Computed values

- (100) BaNiO2 surface [Cmcm, #63], 5.6 Å thin film: HSE06 calculated direct band gap 1.921 eV
- (010) Ga2Al2AsSb3 surface [Cm, #8], 8.5 Å thin film: HSE06 calculated direct band gap 1.736 eV
- RbBrF2 [R-3m], (11-20) surface, 9.1 Å film: HSE12s calculated direct band gap 4.994 eV
- PbFCl-type BaFI: r²SCAN calculated direct band gap 4.346 eV
- Mg2CdS2Se [Cmc21, #36]: optB86b-vdW calculated direct band gap 2.314 eV
- (010) CuGeNO surface [Pmc21, #26], 13.5 Å thin film: PBEsol calculated direct band gap 0.886 eV
- MgSn2O3 [Pmm2, #25]: rev-vdW-DF2 calculated direct band gap 1.710 eV
- ordered Rb0.8K0.2I [I4/mmm, #139]: HSEsol calculated direct band gap 4.651 eV